Calculated properties

Compound & System & Method & Remark & O K-edge absorption cross section at the 1st of 5 peaks [Mb] & Oxygen K-edge photoabsorption cross section at peak 2 of 5 [Mb] & Photoabsorption cross-section σ at the 3rd of 5 O K-edge peaks [Mb] & O K-edge absorption cross section at the 4th of 5 peaks [Mb] & O K-edge absorption cross section at the 5th of 5 peaks [Mb] \\
\hline
InGaZnO4 (amorphous, low density, 5.24 g/cm³) & O atom (neighbours Ga at 1.88 Å (which has 4 O), Ga at 1.92 Å (5 O), In at 2.11 Å (4 O); 3.41 Å from the defect) at an O vacancy (charge 0; the missing O was bonded to 2 In and 2 Zn; nearest metals In at 1.8 Å, In at 2.2 Å, Zn at 2.5 Å and Zn at 2.6 Å), 1 eV broadening, energy scale calibrated to ZnO's measured peak & LAK with a full core hole on r2SCAN geometries & not checked against measurements; a learned potential made the glass & 0.36 & 1.03 & 0.92 & 0.65 & 0.40 \\